Calculated properties

| crystal | space group | system | theory | remark | result |
|---|---|---|---|---|---|
| monoclinic La2Ni3Si2(001) | C2/m | 11.9 Å thin film | hybrid DFT (HSE06) | - | DOS within ~0.2 eV of EF 0.477 states/eV per atom |
| L12 YPd3 | Pm-3m | (111) surface, 11.7 Å film | DFT (LDA) | - | DOS within ~0.2 eV of EF 0.544 states/eV per atom |
| trigonal V2W | P-3m1 | - | DFT-PBEsol | - | DOS within ~0.2 eV of EF 1.207 states/eV per atom; avg. Fermi velocity vF 3.454 10⁵ m/s; Voigt–Reuss–Hill shear modulus 60.91 GPa; VRH Young's modulus 168.3 GPa; elastic tensor component C11 309.4 GPa; elastic tensor component C12 198.5 GPa |
| tetragonal La3Pd2Si2N3(100) | I4/mmm | 5.8 Å thin film | r2SCAN+SOC | - | DOS within ~0.2 eV of EF 0.392 states/eV per atom |
| orthorhombic Pd4Au5(001) | Immm | 11.9 Å thin film | DFT (r2SCAN) | - | DOS within ~0.2 eV of EF 0.607 states/eV per atom |
| alpha-tungsten monoboride(100) | - | 4.7 Å thin film | hybrid DFT (HSE06) | - | DOS within ~0.2 eV of EF 0.387 states/eV per atom |
| orthorhombic PdZn5(010) | Cmmm | 11.5 Å thin film | N12 | doubtful | DOS within ~0.2 eV of EF 0.263 states/eV per atom |
| tetragonal Fe2Pd3Au(110) | P4/mmm | 7.7 Å thin film | DFT-PBEsol | - | DOS within ~0.2 eV of EF 0.812 states/eV per atom; largest atomic spin magnetic moment 3.185 μ_B |
| monoclinic Co3PtNi2 | C2/m | - | DFT-PBEsol | - | DOS within ~0.2 eV of EF 1.093 states/eV per atom; near-EF spin polarization -70.26 %; Voigt–Reuss–Hill shear modulus 115.6 GPa; VRH Young's modulus 299.2 GPa; largest atomic spin magnetic moment 1.791 μ_B; VRH Poisson's ratio 0.294 |
| Mn2Fe3Co2 | - | (110)-oriented slab, ~11 Å thick, indexed on the ordered crystal's axes, outermost Co replaced by Pt | EV93 | - | DOS within ~0.2 eV of EF 1.127 states/eV per atom; near-EF spin polarization 8.72 %; largest atomic spin magnetic moment 2.733 μ_B |
| La2Pd6B | P-3m1 | (0001) surface, 15.9 Å film | HSE12s | - | DOS within ~0.2 eV of EF 0.273 states/eV per atom |
| monoclinic Nb2TiSe6 | C2/m | - | r2SCAN+D3(BJ) | - | DOS within ~0.2 eV of EF 0.560 states/eV per atom |
| tetragonal SrSc4Zn5(101) | P4/mmm | 10.0 Å thin film | DFT-PBEsol | - | DOS within ~0.2 eV of EF 1.098 states/eV per atom |
| B2 SmTl(110) | - | 13.7 Å thin film | DFT-PBEsol | - | DOS within ~0.2 eV of EF 5.231 states/eV per atom; near-EF spin polarization 88.18 %; largest atomic spin magnetic moment 5.810 μ_B |
| Pt3Ag2 | R-3m | (10-11) surface, 9.6 Å film | r2SCAN+SOC | - | DOS within ~0.2 eV of EF 0.866 states/eV per atom |
| trigonal TlMnVCl6 | P312 | - | DFT (r2SCAN) | doubtful: the run may have ended in a false, metastable or unconverged electronic or spin state | DOS within ~0.2 eV of EF 0.589 states/eV per atom; near-EF spin polarization 100 % |